| crystal | space group | case | functional | remark | E<sub>form</sub> [eV] |
|---|---|---|---|---|---|
| V3P | Pm-3n | neutral P vacancy, 32-atom cell, V-rich | hybrid DFT (HSE06) | doubtful: it includes the strain energy of another functional's geometry | 3.59 |
| Ga<sub>7</sub>PAs<sub>2</sub>Sb<sub>4</sub> | Imm2, No. 44 | Vac<sub>Sb</sub> (q = 0) (site 4 of 4), 28-atom supercell, referenced to the pure elements | MS-B86bl | doubtful: it includes the strain energy of another functional's geometry | 2.38 |
| Sn<sub>2</sub>NiCu<sub>3</sub>Ag<sub>2</sub> | Pmm2, No. 25 | Ni<sub>Ag</sub> (q = 0), 32-atom supercell, referenced to the pure elements | DFT (r2SCAN) | - | -0.31 |
| Cu<sub>5</sub>Au<sub>3</sub> | Cmmm, No. 65 | Cu<sub>Au</sub> (q = 0) (next to 4 Au and 8 Cu), 32-atom cell, Cu-rich growth conditions | PET-MAD-S 1.6 (machine-learned potential) | - | 0.04 |
| Fe<sub>13</sub>Si<sub>3</sub> | Pm-3m, No. 221 | C<sub>i</sub> (q = 0), 32-atom cell, Fe-rich growth conditions | MACE-MPA-0 (machine-learned potential) | - | 0.94 |
| Ti<sub>2</sub>NAs | R3m, No. 160 | Vac<sub>As</sub> (q = 0), 28-atom supercell, referenced to the pure elements | DFT (r2SCAN) | - | 2.22 |
| Al<sub>2</sub>In<sub>3</sub>AsSb<sub>4</sub> | C2, No. 5 | Vac<sub>Sb</sub> (q = 0) (next to 2 Al and 2 In), 30-atom supercell, referenced to the pure elements | PET-OMAD-S (machine-learned potential) | - | 2.57 |
| GaPtGe | F-43m, No. 216 | Vac<sub>Ga</sub> (q = 0), 24-atom supercell, referenced to the pure elements | DFT (PBEsol) | doubtful | 1.72 |
| ZnPd<sub>14</sub>Sc | P4/mmm, No. 123 | Vac<sub>Pd</sub> (q = 0) (site 3 of 5), 32-atom supercell, referenced to the pure elements | PET-OMat-S (machine-learned potential) | - | 1.34 |
| Zn<sub>8</sub>Zr<sub>3</sub>Hf | P3m1, No. 156 | Vac<sub>Zr</sub> (q = 0) (next to 3 Hf, 12 Zn and 1 Zr), 36-atom supercell, referenced to the pure elements | optB88-vdW | doubtful: it includes the strain energy of another functional's geometry | 1.54 |
| CoTeI | Pmmn, No. 59 | I<sub>Te</sub> (q = 0), 24-atom supercell, referenced to the pure elements | r2SCAN+rVV10 | - | -0.12 |
| GaRuU | P31m, No. 157 | Vac<sub>Ru</sub> (q = 0) (next to 3 Ga and 6 U), 27-atom supercell, referenced to the pure elements | DFT-LDA | doubtful: it includes the strain energy of another functional's geometry | 0.52 |
| PdY<sub>2</sub>Ca | P4/mmm, No. 123 | Vac<sub>Pd</sub> (q = 0), 32-atom supercell, referenced to the pure elements | DFT (r2SCAN) | - | 2.31 |
| GaAu<sub>2</sub>PdSc<sub>4</sub> | R-3m, No. 166 | Sc<sub>Pd</sub> (q = 0), 32-atom supercell, referenced to the pure elements | r2SCAN+SOC | doubtful: it includes the strain energy of another functional's geometry | 2.32 |
| NiAg2Zn5 | I4/mmm | neutral Zn vacancy (12-fold site), 32-atom cell, from the pure elements | r2SCAN+rVV10 | - | 0.16 |
| Bi<sub>2</sub>Sb<sub>4</sub>SeTe<sub>8</sub> | P3m1, No. 156 | Sb<sub>Te</sub> (q = 0) (site 3 of 8), 45-atom supercell, referenced to the pure elements | rVV10 | - | 0.95 |